When Ta2Mo in I4/mmm is calculated with DFT-r2SCAN, the unscreened Drude plasma energy is 6.72 eV, the smallest eigenvalue of the unscreened plasma frequency tensor is 5.21 eV, the lowest-energy plasmon is 14.47 eV, the solar-weighted absorptance of an optically thick sample is 37 %, the visible light transmittance of a 10 nm film is 21 % and the spectral extent of optical hyperbolicity is 0.00 eV.

We ran DFT-r2SCAN on Y2AlSiC in P21/m and found that its ωp is 2.72 eV, its rms electron group velocity at EF is 4.12 ×10⁵ m/s, its resistivity–mean free path product (ρλ) is 28.1 ×10⁻¹⁶ Ω m², its lowest plasma frequency ωp is 1.78 eV, its ωp,max is 3.37 eV and its ρ0λ along the best axis is 18.8 ×10⁻¹⁶ Ω m².

When KSnVTe4 in Pm is calculated with r²SCAN+rVV10, the heat of formation is -0.55 eV per atom.

We ran r²SCAN+rVV10 on Sb4AsTe7 in P-3m1 and found that its unscreened Drude plasma energy is 2.13 eV, its smallest eigenvalue of the unscreened plasma frequency tensor is 1.46 eV, its lowest-energy plasmon is 16.89 eV, its plasmonic figure of merit −ε′/ε″ at 633 nm is 0.38, its solar-weighted absorptance of an optically thick sample is 28 % and its visible light transmittance of a 10 nm film is 9 %.

We ran DFT-r2SCAN on pyrochlore lead metastannate and found that its shortest Sn–O bond length is 2.06 Å and its shortest Pb–O bond length is 2.60 Å.

When Ba3ZnIrO6 in C2/c is calculated with DFT-r2SCAN, the barium 5p occupation number per atom is 5.8, the band center ε_5p − E_VBM of occupied Ba states is -12.39 eV, the zinc 3d occupation number per atom is 9.9, the band center ε_3d − E_VBM of occupied Zn states is -6.36 eV, the iridium 5d occupation number per atom is 6.7 and the band center ε_5d − E_VBM of occupied Ir states is -3.57 eV.

We ran DFT-r2SCAN on Rb2Sr2TeO6 in C2/m and found that its average QTAIM atomic volume of Rb is 26.5 Å3, its average QTAIM atomic volume of Sr is 17.6 Å3, its average QTAIM atomic volume of Te is 8.9 Å3 and its average QTAIM atomic volume of O is 17.1 Å3.

When Ni2IrCu in Cmmm is calculated with DFT-r2SCAN (remark: metallic, and in good metals electrons carry most of the heat), the bulk/shear modulus ratio is 2.26, the longitudinal sound velocity is 5.39 km/s, the shear wave velocity is 2.84 km/s, the average sound velocity is 3.18 km/s, the Debye temperature θD is 416 K and the glass limit of κ_lat is 1.2 W/m·K.